Computed values

DFT (PBE) run on Zr8S8Te3Se5, 2D sheet finished: electron affinity = 5.02 eV